V₅SiC₂(111) slab (space group I4/mcm, no. 140) by r²SCAN -> γ_surf 3.17 J/m^2